First-principles data

When Fm-3m SrS(100) on Fm-3m RbH(100) is calculated with r²SCAN+rVV10, the work of interfacial separation is 0.602 J m⁻², the minimum interfacial distance is 2.83 angstrom and the dipole potential step across the interface is 1.82 eV.
We ran r²SCAN+rVV10 on body-centered tetragonal In(101) on a corundum-type Mg4Nb2O9(0001) substrate (remark: this method failed a lab check: work of separation) and found that its work of interfacial separation is 0.613 J m⁻².
We ran r²SCAN+rVV10 on Fm-3m BaSe(100) on P-3m1 SrMg2Bi2(10-11) and found that its work of interfacial separation is 0.698 J m⁻², its minimum interfacial distance is 2.67 angstrom and its dipole potential step across the interface is -0.954 eV.
We ran r²SCAN+rVV10 on cubic HfC(100) on a trigonal NiTe2(0001) substrate, lattice match 2 and found that its work of interfacial separation is 0.850 J m⁻², its minimum interfacial distance is 2.28 angstrom and its ΔΦ (HfC relative to NiTe2) is -0.387 eV.
We ran r²SCAN+rVV10 on TiO2(101) (I4_1/amd) on a rhombohedral MgTiO3(01-12) substrate and found that its work of interfacial separation is 1.38 J m⁻², its minimum interfacial distance is 1.86 angstrom and its dipole potential step across the interface is 1.28 eV.
When α-Al(110) on a cubic CuI(110) substrate is calculated with r²SCAN+rVV10 (remark: this method failed a lab check: work of separation), the work of interfacial separation is 0.835 J m⁻².
When fcc Pt(100) on a cubic BaSnO3(100) substrate is calculated with r²SCAN+rVV10 (remark: this method failed a lab check: work of separation), the work of interfacial separation is 2.00 J m⁻².
When hexagonal GaN(10-10) on an orthorhombic FeP2(010) substrate is calculated with r²SCAN+rVV10, the work of interfacial separation is 1.36 J m⁻², the minimum interfacial distance is 1.76 angstrom and the dipole potential step across the interface is -1.19 eV.
We ran r²SCAN+rVV10 on orthorhombic PtO2(100) on an orthorhombic BaTiO3(010) substrate and found that its work of interfacial separation is 1.82 J m⁻², its minimum interfacial distance is 1.98 angstrom and its dipole potential step across the interface is 1.96 eV.
We ran r²SCAN+rVV10 on tetragonal Zr3Te(110) on a cubic BeS(110) substrate (remark: this method failed a lab check: work of separation) and found that its work of interfacial separation is 2.10 J m⁻².
We ran r²SCAN+rVV10 on P63/mmc Ti2AlN(0001) on P63mc AlN(10-10) (remark: this method failed a lab check: work of separation) and found that its work of interfacial separation is 3.66 J m⁻².
We ran r²SCAN+rVV10 on Fm-3m NaCl(100) on Fm-3m BaO(100) and found that its work of interfacial separation is 0.564 J m⁻², its minimum interfacial distance is 2.79 angstrom and its dipole potential step across the interface is 1.41 eV.